Simulation summary

When Ti<sub>2</sub>CoIr<sub>2</sub>CuGa<sub>2</sub> [P-4m2] is calculated with DFT (r2SCAN), the mean Bader basin volume V<sub>Bader</sub> of Ti is 9.1 Å3, the mean Bader basin volume V<sub>Bader</sub> of Co is 12.6 Å3, the mean Bader basin volume V<sub>Bader</sub> of Ir is 21.3 Å3, the mean Bader basin volume V<sub>Bader</sub> of Cu is 12.5 Å3 and the mean Bader basin volume V<sub>Bader</sub> of Ga is 12.1 Å3.
When Ca<sub>2</sub>Pd<sub>12</sub>P<sub>7</sub> [P-3] is calculated with DFT (r2SCAN), the mean Bader basin volume V<sub>Bader</sub> of Ca is 12.8 Å3, the mean Bader basin volume V<sub>Bader</sub> of Pd is 16.1 Å3 and the mean Bader basin volume V<sub>Bader</sub> of P is 15.5 Å3.